crystal; space group; theory; remark; bulk modulus [GPa]
Co₂CdO₃; No. 156; PET-OMat-S (machine-learned potential); not the ground state; 112